* full-Heusler VRu2Si: SevenNet-0 (machine-learned potential) (remark: not the ground state) volume 13.1 Å³/atom
* CSi3 (#187): PBEsol lowest optical phonon at the zone centre (negative if imaginary) 63.20 cm⁻¹
* strontium lead sulfide (Sr2PbS3) (#164): LDA calculated smallest direct gap 1.830 eV
* SrPd2Sn2 intermetallic (#12): MACE-MPA-0 (machine-learned potential) shear modulus (Hill average) 16.46 GPa, Young's modulus (Hill average) 44.88 GPa, Poisson's ratio (Hill average) 0.363, longitudinal speed of sound in a polycrystal 3.259 km/s, transverse speed of sound in a polycrystal 1.510 km/s, elastic Debye temperature 173.8 K
* Te2As2S (#166): rVV10 bulk modulus 38 GPa
* Mn4PtNi intermetallic (#65): r2SCAN (remark: doubtful: it relaxed to a cell whose proportions differ from the given one's by over 8%; without LO-TO splitting) highest zone-center phonon 238 cm-1
* potassium barium molybdenum oxide (K2BaMo2O8) (#166): HSE06 calculated smallest direct gap 6.132 eV
* TiRhAl2 intermetallic (#123): PET-OMAD-S (machine-learned potential) bulk modulus 137 GPa
* Ir2Hg5 (C2/m): r2SCAN density of states within about 0.2 eV of the Fermi level 0.551 states/eV per atom
* TlAlPAs (P3m1), on the lattice of InAlPAs: M06-2X calculated smallest direct gap 2.841 eV
* Mg2CdAu3Zn2 intermetallic (#71): HSE06 formation energy -0.34 eV/atom
* Gd3As2Bi (P-3m1): rMS-RPBEl calculated band gap 0.00 eV